DFT results

Formula  Space group  System  Theory  Remark  Result
Sn4SiGe3  Pmm2  [001], [100] shear strain component = +6.75%  HSEsol  -  theoretical Eg 0.00 eV
BaSr3SbBr5  Imm2  -  PBEsol  -  lowest optical phonon frequency at Γ (imaginary shown as negative) 34.83 1/cm; mean high-frequency relative permittivity 4.425; long-wavelength refractive index n∞ averaged over polarisation directions 2.103
B19 PtV  Pmma  -  PBEsol  -  bulk modulus B0 267 GPa
InSc3N4  Pmmm  -1.2% (010) biaxial strain  r2SCAN  -  theoretical Eg 1.14 eV
Mg2BaP2O8  R-3  -  PET-OMat-S+D3(BJ) (machine-learned potential)  -  bulk modulus B0 79 GPa
CaSrBaF6  Imm2  -  r2SCAN  -  ρ_calc 4.267 g/cc; avg. NN distance rNN 2.438 Å; unit-cell edge length a 4.118 Å; b-axis lattice constant 5.858 Å; unit-cell edge length c 12.23 Å; average distance between Ba and its 8 nearest neighbours 2.624 Å
HfAu3  I4/mmm  -  PBEsol  -  lowest optical phonon frequency at Γ (imaginary shown as negative) 102.2 1/cm
GaCo3  Fm-3m  -  PBEsol  doubtful; without LO-TO splitting  top zone-centre optical mode 266 1/cm
SnBe2GeP4  I-4  -  DD-RSH-CAM  -  theoretical minimum vertical band gap 1.813 eV
AlB4N5  I-4  -  rev-vdW-DF2  -  effective mass of electrons 0.42 m_e
RaRbF6  Pm-3  +2% [001] uniaxial strain  r2SCAN  -  volume per atom 17.6 Å³/atom
Sn2Au2CuAg3  Amm2  -  rev-vdW-DF2  -  D(E) averaged from about 0.2 eV below to about 0.2 eV above EF 0.275 states/eV per atom
MgGe4Se5  C2/m  -  PBEsol  doubtful  effective mass of electrons 0.18 m_e
B4N2PAs  P3m1  [11-20], [0001] shear strain component = +2.25%  r2SCAN  -  lowest optical phonon frequency at Γ (imaginary shown as negative) 132.5 1/cm
Al3Ni2V  P4/mmm  -  SG4  -  volume per atom 12.5 Å³/atom
HfZnN2  R-3m  -  PET-OMat-S (machine-learned potential)  -  GH 60.31 GPa; Young's modulus E in the Hill approximation 161.1 GPa; C11 285.8 GPa; C12 64.91 GPa; C13 88.04 GPa; C33 457.9 GPa
Hg3CdSSe3  R3m  -  r2SCAN  -  ρ_calc 8.934 g/cc; avg. NN distance rNN 2.821 Å; unit-cell edge length a 4.003 Å; unit-cell edge length c 39.51 Å; mean distance d_avg of the 6 nearest atoms from the Hg site 2.853 Å
Cs3ScF6  I4/m  -  PET-MAD-S 1.6 (machine-learned potential)  -  E_f -3.58 eV per atom
La3YPSbBi2  Pm  -  PBEsol  -  E_f -1.19 eV per atom
CuAl2Se3I  Cm  at 2 GPa  PBEsol  without LO-TO splitting  top zone-centre optical mode 393 1/cm
IrBa2O6  Fm-3m  -  LDA  -  D(E) averaged from about 0.2 eV below to about 0.2 eV above EF 0.591 states/eV per atom
zinc blende SnGe  -  +4.5% (001) biaxial strain  PBEsol  -  D(E) averaged from about 0.2 eV below to about 0.2 eV above EF 0.095 states/eV per atom; directionally averaged bare plasma frequency 1.761 eV; free-carrier plasma energy in the ab plane 1.816 eV; unscreened plasma frequency along c 1.647 eV; bulk resistivity × MFP, directional mean 113.8 10⁻¹⁶ Ω m²; basal-plane resistivity scaling figure of merit (ρ0λ) 109.0 10⁻¹⁶ Ω m²
AlSnO3  P-31m  -  PBEsol  -  volume per atom 13.8 Å³/atom
CuAu2Pt3  P-3m1  -  PBEsol  -  volume per atom 15.1 Å³/atom